Compound	Symmetry	Theory	Result
Mn3Cr3Sb2O16	Cm	r²SCAN+U	sizes of spin moments (with spin-orbit coupling, Mn) 2.71 μB; net spin moment (with spin-orbit coupling) 17.00 μB per formula unit
LiO₄OsRb₃	#15	r²SCAN	sizes of spin moments (with spin-orbit coupling, Os) 0.78 μB
Rb2TlNpS4	P2/m	r²SCAN+rVV10	sizes of spin moments (with spin-orbit coupling, Np) 2.41 μB; sizes of spin moments (with spin-orbit coupling, S) 0.11 μB
Ag₂BaCl₈Pu	#2	r²SCAN+rVV10	sizes of spin moments (with spin-orbit coupling, Pu) 3.72 μB; net spin moment (with spin-orbit coupling) 3.85 μB per formula unit
Co₅NiPt₂	#55	r²SCAN	sizes of spin moments (with spin-orbit coupling, Co) 2.10 μB; sizes of spin moments (with spin-orbit coupling, Ni) 0.87 μB; sizes of spin moments (with spin-orbit coupling, Pt) 0.34 μB; net spin moment (with spin-orbit coupling) 11.32 μB per formula unit
BiCrO₆Ti	#102	r²SCAN+U	sizes of spin moments (with spin-orbit coupling, Cr) 2.38 μB
MnO₄Sb	#109	r²SCAN+U	sizes of spin moments (with spin-orbit coupling, Mn) 3.40 μB; net spin moment (with spin-orbit coupling) 4.00 μB per formula unit
IIrKO₆	#149	r²SCAN	sizes of spin moments (with spin-orbit coupling, Ir) 0.41 μB; net spin moment (with spin-orbit coupling) 0.93 μB per formula unit